Simulation summary

When a neutral Li interstitial in β-MoSi2 in P6222 (27-atom cell) is calculated with r2SCAN, the greatest distance moved by any host atom is 0.291 Å.
When a 2D form of NbIr$_2$BiS$_8$ in Pmn2$_1$ (2 layers) is calculated with r2SCAN+D3(BJ), the energy of cleavage is 0.4 J/m^2.
We ran HSEsol on indium-site zinc in InSc$_2$YN$_4$ in I-4m2 (under -0.75% of biaxial strain in the (001) plane, 1 in 5) and found that its calculated largest gap near E$_F$ is 1.531 eV and its calculated E$_{LUMO}$ − E$_{HOMO}$ is 0.000 eV.
When CuMg$_6$Sb in Amm2 is calculated with LDA, the density of electronic states g(E) within roughly 0.4 eV on either side of the Fermi level is 0.352 states/eV per atom.
We ran PBE on antimony-site tin (next to 3 B and 1 Ga) in GaBSb$_2$ in R3m (1 in 14) (remark: doubtful: it includes the strain energy of another functional's geometry) and found that its substitution energy is -0.1 eV.
We ran r2SCAN+D3(BJ) on sulfur-site nitrogen in 2H-WSSe (1 in 8) and found that its calculated E$_{LUMO}$ − E$_{HOMO}$ is 0.000 eV.
We ran LDA on NiCoSi$_4$ in P4/nmm and found that its calculated bandgap is 0.0 eV.
When La2NiSnO6 in P21/c is calculated with CHGNet 0.3.0 (machine-learned potential), the polycrystalline shear modulus in the Voigt-Reuss-Hill approximation is 42.64 GPa, the modulus of elasticity (Hill average) is 113.9 GPa, the ν$_{VRH}$ is 0.335, the longitudinal wave speed c$_L$ in a polycrystal is 5.001 km/s, the transverse wave speed c$_T$ in a polycrystalline solid is 2.489 km/s and the Debye temperature Θ$_D$ from the average sound velocity is 351.0 K.